DFT results

aluminum on the silicon site near the interface of SiO2 on polar-face Al0.25Ga0.75N, 2.4 Å into the amorphous SiO2 from interface 1, the metal face, (0001), of Al0.25Ga0.75N against SiO2, at a site bonded to 4 O
functional: HSE06
remark: one site in one model; shallow levels aren't counted
stable defect charge at E_F − E_V = 0, with E_V that of Al0.25Ga0.75N: 1 e
favored charge state under n-type-limit conditions, E_F = E_C of Al0.25Ga0.75N: -1 e

an N vacancy with added O near the interface of Si3N4 on the polar faces of Al0.25Ga0.75N, 1.4 Å into the amorphous Si3N4 from interface 2, the N face, (000-1), of Al0.25Ga0.75N against Si3N4
functional: HISS
remark: one site in one model; shallow levels aren't counted
stable defect charge at E_F − E_V = 0, with E_V that of Al0.25Ga0.75N: 1 e
favored charge state under n-type-limit conditions, E_F = E_C of Al0.25Ga0.75N: -1 e

interstitial O near the interface of Al2O3 on Al0.25Ga0.75N(0001), 5.9 Å into the Al0.25Ga0.75N from interface 1, the Ga face, (0001), of Al0.25Ga0.75N against Al2O3, bonded to 1 Al + 3 Ga at charge +2, bonded to 1 Al + 2 Ga at charge -2
functional: HISS
remark: one site in one model; shallow levels aren't counted; includes a wider rearrangement of the stack; the defect moves or rebonds away from this site; its depth differs with its charge
stable defect charge at E_F − E_V = 0, with E_V that of Al0.25Ga0.75N: 2 e
favored charge state under n-type-limit conditions, E_F = E_C of Al0.25Ga0.75N: -2 e